Computed values

[CCSD(T)//ωB97X-D3(BJ)] gas-phase reaction of Ru(CO)3 with HF giving the oxidative-addition product RuHF(CO)3 (remark: the same calculation in ωB97M-V missed its lab check on activation energies; its basis overbinds saddles with such heavy atoms, so the barrier is probably too low): activation enthalpy at 298 K relative to the separated reactants on the singlet surface = -9.5 kJ mol⁻¹
[r2SCAN meta-GGA] C substituting for Si at the coincidence interface of tetragonal WSi2(110) with N-terminated TiN(111), one solute atom per 0.71 nm², matched at 4:9 surface cells, rotated by 0.2°, TiN strained by 1.2% and 0.4% (remark: not checked against measurements; an idealized interface, with no sites tried inside the TiN; the fracture surfaces are metastable): E_seg^FS, substitutional solute from bulk WSi2 to the WSi2 fracture surface (negative = bound) = -2.98 eV